Experiment gives SiC (P63mc) a band gap of 3.3 eV (4H, approximate). Within HSE06, 4H-silicon carbide is found to have a computed widest gap near the Fermi level of 3.148 eV and a computed gap between filled and empty levels of 3.148 eV.